Simulation summary

r2SCAN predicts that Na2HgMnCl6 (R3) (no spin) has an energy referenced to the solution from a ferromagnetic initial guess of 3507 meV per Mn atom.
MACE-MPA-0 (machine-learned potential) gives Co4PtRh3 (R3m) (at 5 GPa) a volume of 13 A^3/atom.